## surface reaction CH3CH2OH_ads → CH2CH2OH_ads + H_ads on Rh(111) with 3.0 × 10¹⁴ cm⁻² of preadsorbed CH2CHCH2, surface cell area 1.01 nm²
optB88-vdW//rev-vdW-DF2 results
remark: the same calculation in rev-vdW-DF2 missed its lab check on clean surfaces' barriers; it binds differently on the clean surface
transition-state energy relative to that on the clean surface, both referenced to the gas phase: 0.38 eV

## the reaction SiH4* → SiH3* + H* on Si-terminated Mo3Si(110) precovered with 8.9 Si per nm², 1.35 nm² cell
r²SCAN+rVV10//rev-vdW-DF2 results
remark: the same calculation in rev-vdW-DF2 missed its lab check on clean surfaces' barriers; it binds differently on the clean surface
transition-state energy relative to that on the clean surface, both referenced to the gas phase: 1.44 eV

## loss of NO from adsorbed Co(CO)3(NO), giving Co(CO)3* and NO*, on Si-terminated CoSi2(111) already carrying 5.4 CH3 per nm², surface cell area 1.12 nm²
RPBE//rev-vdW-DF2 results
remark: the surface itself rearranges; the clean surface's value is doubtful; it binds differently on the clean surface
transition-state energy relative to that on the clean surface, both referenced to the gas phase: 0.11 eV

## breakup of surface-bound CH3OH into adsorbed CH3 and OH fragments on the (0001) face of ruthenium already carrying 2.9 CH2CHCH2 per square nanometer, surface cell area 1.02 nm²
optB88-vdW//rev-vdW-DF2 results
remark: the same calculation in rev-vdW-DF2 missed its lab check on clean surfaces' barriers; the program warned about an electronic state; a lower path, on which other bonds change too, may exist; it binds differently on the clean surface
transition-state energy relative to that on the clean surface, both referenced to the gas phase: 0.06 eV

## SiHI2–H bond-breaking step SiH2I2* → SiHI2* + H* on Si-terminated TaSi2(10-12) with 7.9 CH3 nm⁻² preadsorbed, surface cell area 1.53 nm²
r²SCAN+rVV10//rev-vdW-DF2 results
remark: the same calculation in rev-vdW-DF2 missed its lab check on clean surfaces' barriers; the layer has a lower arrangement that the search missed; the surface itself rearranges; the saddle is mainly another motion than the bond's breaking; it binds differently on the clean surface; the clean surface's value is doubtful
transition-state energy relative to that on the clean surface, both referenced to the gas phase: 1.21 eV

## the reaction Si2H6* → SiH3SiH2* + H* on Si-terminated tetragonal MoSi2(112) precovered with 3.6 (Cp) per nm², 1.65 nm² cell
r²SCAN+rVV10//rev-vdW-DF2 results
remark: the same calculation in rev-vdW-DF2 missed its lab check on clean surfaces' barriers; the layer rearranges into a higher form than its reference, and a lower one may exist; the search may have missed a lower arrangement of the layer; the clean surface's cell may differ in width; it binds differently on the clean surface
transition-state energy relative to that on the clean surface, both referenced to the gas phase: 0.82 eV

## the reaction Si3H8* → SiH3SiHSiH3* + H* on Si-terminated C54-TiSi2(111) precovered with 4.4 CH3CH(CH3)O per nm², 1.36 nm² cell
RPBE//rev-vdW-DF2 results
remark: the layer has a lower arrangement that the search missed; the surface itself rearranges; counts from the reactant's rearranged layer; the top may be too high, as its layer is in a higher form than the reactant's; the search may have missed a lower arrangement of the layer; it binds differently on the clean surface; the clean surface's value is doubtful
transition-state energy relative to that on the clean surface, both referenced to the gas phase: 3.15 eV

## Ir(CH2CHCH2)3* + O* → Ir(CH2CHCH2)2(CH2CHCH)* + OH* over Ir(111) at an O precoverage of 5.0 per nm², surface cell area 1.61 nm²
RPBE//rev-vdW-DF2 results
remark: the barrier may be too high, as the path starts above the reactants' lowest state; the clean surface's cell may differ in width; it binds differently on the clean surface
transition-state energy relative to that on the clean surface, both referenced to the gas phase: 0.79 eV

## the reaction NiCp(NO)* → Ni(Cp)* + NO* on Si-terminated NiSi2(111) precovered with 2.6 N(CH3)2 per nm², 1.15 nm² cell
rev-vdW-DF2 results
remark: this method missed its lab check on clean surfaces' barriers; it binds differently on the clean surface
transition-state energy relative to that on the clean surface, both referenced to the gas phase: 0.27 eV

## the reaction Ru(CO)4* → Ru(CO)3* + CO* on Ru/Si-terminated CsCl-type RuSi(110) precovered with 4.1 I per nm², 0.97 nm² cell
RPBE//rev-vdW-DF2 results
remark: the saddle has no imaginary mode on a rigid slab; the saddle is mainly another motion than the bond's breaking; the clean surface's value is doubtful
transition-state energy relative to that on the clean surface, both referenced to the gas phase: 1.72 eV

## surface reaction W(CH3)6* → W(CH2)(CH3)5* + H* on silicon-terminated tetragonal WSi2(112) precovered with 3.2 N(CH3)2/nm², surface cell area 1.24 nm²
rev-vdW-DF2 results
remark: this method missed its lab check on clean surfaces' barriers; the clean surface's value is doubtful
transition-state energy relative to that on the clean surface, both referenced to the gas phase: 0.75 eV

## AlH(CH3)2* → Al(CH3)2* + H* on RuAl(100), Al-terminated, 2.5 acac nm⁻² precoverage, 1.61 nm² cell, acac: acetylacetonate
rev-vdW-DF2 results
remark: this method missed its lab check on clean surfaces' barriers; the barrier may be too high, as the path starts above the reactants' lowest state; the layer rearranges into a higher form than its reference, and a lower one may exist; the clean surface's cell may differ in width
transition-state energy relative to that on the clean surface, both referenced to the gas phase: 0.99 eV

## the reaction MoF6* → MoF5* + F* on Mo(110) precovered with 10.7 O per nm², 1.12 nm² cell
optB88-vdW//rev-vdW-DF2 results
remark: the same calculation in rev-vdW-DF2 missed its lab check on clean surfaces' barriers; the layer has a lower arrangement that the search missed; the layer rearranges into a higher form than its reference, and a lower one may exist; the clean surface's value is doubtful
transition-state energy relative to that on the clean surface, both referenced to the gas phase: 0.92 eV

## reaction HF* → F* + H* on Si-terminated MnP-type RhSi(011) (axes b < a < c) precovered with 17.7 F per nm², surface cell area 1.58 nm²
optB88-vdW//rev-vdW-DF2 results
remark: the same calculation in rev-vdW-DF2 missed its lab check on clean surfaces' barriers; the layer has a lower arrangement that the search missed; the surface itself rearranges; the layer rearranges into a lower form than its reference; may include a further rebuilding of the surface; the clean surface was searched harder than the layer; only an estimate, as no saddle converged; a reactant or product has no intact minimum
transition-state energy relative to that on the clean surface, both referenced to the gas phase: 1.09 eV

## reaction Al(CH3)3* → Al(CH3)2* + CH3* on Al-terminated γ-TiAl(110) precovered with 8.8 CH3 per nm², surface cell area 1.37 nm²
rev-vdW-DF2 results
remark: this method missed its lab check on clean surfaces' barriers; the layer has a lower arrangement that the search missed; the saddle has no imaginary mode on a rigid slab; the surface itself rearranges; the layer rearranges into a higher form than its reference, and a lower one may exist; the search may have missed a lower arrangement of the layer; may include a further rebuilding of the surface; the layer is metastable; it binds differently on the clean surface
transition-state energy relative to that on the clean surface, both referenced to the gas phase: 2.40 eV

## decomposition of Si3H8* to SiH3SiH2SiH2* + H* over Co/Si-terminated CoSi(100) in the presence of coadsorbed CO (3.4 nm⁻²), surface cell area 1.17 nm²
rev-vdW-DF2 results
remark: this method missed its lab check on clean surfaces' barriers; the clean surface's value is doubtful
transition-state energy relative to that on the clean surface, both referenced to the gas phase: 1.00 eV

## reaction Pt(CH3)3(Cp)* → Pt(CH3)2(Cp)* + CH3* on Si-terminated PtSi(011) (axes b < a < c) precovered with 3.8 N(CH3)2 per nm², surface cell area 1.58 nm²
r²SCAN+rVV10//rev-vdW-DF2 results
remark: the same calculation in rev-vdW-DF2 missed its lab check on clean surfaces' barriers; it binds differently on the clean surface
transition-state energy relative to that on the clean surface, both referenced to the gas phase: 0.95 eV

## SiCl3–H bond-breaking step SiHCl3* → SiCl3* + H* on Si-terminated NbSi2(10-12) with 7.8 CH3 nm⁻² preadsorbed, surface cell area 1.53 nm²
rev-vdW-DF2 results
remark: this method missed its lab check on clean surfaces' barriers; the surface itself rearranges; the layer rearranges into a higher form than its reference, and a lower one may exist; may include a further rebuilding of the surface; the saddle is mainly another motion than the bond's breaking; the clean surface's value is doubtful
transition-state energy relative to that on the clean surface, both referenced to the gas phase: 1.04 eV

## reaction Si3H8* → SiH3SiH2* + SiH3* on Si-terminated IrSi(011) (axes b < a < c) precovered with 8.9 Cl per nm², surface cell area 1.57 nm²
RPBE//rev-vdW-DF2 results
remark: only an estimate, as no saddle converged; it binds differently on the clean surface; the clean surface's value is doubtful
transition-state energy relative to that on the clean surface, both referenced to the gas phase: 2.38 eV

## reaction Ni(tmeda)Cl2* → NiCl2* + tmeda* on Al/Ni-terminated NiAl(110) precovered with 5.5 C2H5 per nm², 1.64 nm² cell, tmeda: tetramethylethylenediamine
optB88-vdW//rev-vdW-DF2 results
remark: the same calculation in rev-vdW-DF2 missed its lab check on clean surfaces' barriers; the layer has a lower arrangement that the search missed; the search may have missed a lower arrangement of the layer; the clean surface's value is doubtful; DFT didn't follow the whole path; it binds differently on the clean surface
transition-state energy relative to that on the clean surface, both referenced to the gas phase: 0.79 eV

## loss of CH3 from adsorbed AlH(CH3)2, giving AlH(CH3)* and CH3*, on Al-terminated Al3Ta(110) already carrying 8.6 CH3O per nm², surface cell area 1.4 nm²
r²SCAN+rVV10//rev-vdW-DF2 results
remark: the same calculation in rev-vdW-DF2 missed its lab check on clean surfaces' barriers; the layer has a lower arrangement that the search missed; the surface itself rearranges; the layer rearranges into a higher form than its reference, and a lower one may exist; only an estimate, as no saddle converged; it binds differently on the clean surface
transition-state energy relative to that on the clean surface, both referenced to the gas phase: 1.88 eV

## the reaction NiCp(NO)* → Ni(NO)* + (Cp)* on Ni/Si-terminated NiSi(111) precovered with 7.8 Ni per nm², 1.16 nm² cell
r²SCAN+rVV10//rev-vdW-DF2 results
remark: the same calculation in rev-vdW-DF2 missed its lab check on clean surfaces' barriers; it binds differently on the clean surface
transition-state energy relative to that on the clean surface, both referenced to the gas phase: -1.22 eV